Computed values

According to r2SCAN, LaPd2 in Cmcm, #63 has an imaginary part of the dielectric constant due to interband transitions at 0.5 eV of 44, an imaginary part of the dielectric constant due to interband transitions at 0.75 eV of 37, an imaginary part of the dielectric constant due to interband transitions at 1 eV of 24, an imaginary part of the dielectric constant due to interband transitions at 1.25 eV of 18, an imaginary part of the dielectric constant due to interband transitions at 1.5 eV of 18 and an imaginary part of the dielectric constant due to interband transitions at 2 eV of 15.
According to r2SCAN, Ag5GdRa2S6 in C2/m, #12 has a magnetic moment per atom of 0.00 μ_B/atom.
According to r2SCAN, Ba2SnGe in P21/m has an optical absorption per unit volume of a small spherical particle in water between 400 and 700 nm of 12 μm²/μm³ and an optical absorption per unit volume of a small spherical particle in water between 700 and 1350 nm of 4.5 μm²/μm³.
According to r2SCAN+rVV10, tungsten sulfide selenide (WSeS) in P-6m2, #187 has an electron occupation of the 5d subshell per tungsten atom of 4.9, a normalized first moment of the occupied W 5d projected density of states about the VBM of -3.57 eV, an electron occupation of the 4p subshell per selenium atom of 4.2, a normalized first moment of the occupied Se 4p projected density of states about the VBM of -3.63 eV, an electron occupation of the 3p subshell per sulfur atom of 4.3 and a normalized first moment of the occupied S 3p projected density of states about the VBM of -4.36 eV.
At the r2SCAN level, Ba2Ag5Al5 in Amm2 shows a CIE L* of 80, a CIELAB a* of 1, a yellowness (b*) of 0.00 and a chroma (C*ab) of 1.
According to r2SCAN + spin-orbit coupling, BaLa2Se4 in I-42d, #122 has a spin splitting of the valence band of 0.00 meV and a conduction-band spin splitting of 0.00 meV.
At the r2SCAN level, Fe2Hf2Zr3 in C2/m, #12 shows an average Bader volume of Hf of 20.1 Å3, an average Bader volume of Zr of 17.7 Å3 and an average Bader volume of Fe of 21.1 Å3.
According to r2SCAN, BiK2O8PW in Ibca, #73 has a VB1–VB2 splitting of 0.00 eV.
At the r2SCAN level, C4RhY3 in Immm, #71 shows an unscreened free-carrier plasma energy ħω_p of 3.37 eV, a lowest of the three principal unscreened plasma energies of 1.70 eV, an energy of the lowest plasmon mode of 14.26 eV, an opaque-surface solar absorptance α_sol of 55 %, a fraction of daylight transmitted by a 10-nm-thick film of 34 % and a width of the energy range where the principal components of Re ε differ in sign of 0.34 eV.
At the HSE06 level, C26H36Br2N4O6 in P-1 shows a theoretical direct gap Eg^dir of 4.13 eV and a theoretical band gap including spin-orbit coupling of 4.06 eV.
At the r2SCAN level, CoScSi2 in Immm, #71 shows a reflectance at 450 nm of 46 %, a reflectance at 550 nm of 43 %, a reflectance at 633 nm of 44 % and a reflectance at 650 nm of 45 %.
According to r2SCAN+rVV10, AgSe3SrY in Cmcm, #63 has an electron effective mass along a of 0.42 mₑ, an electron m* (∥ b) of 1.1 mₑ and an electron effective mass me* along the c direction of 1.3 mₑ.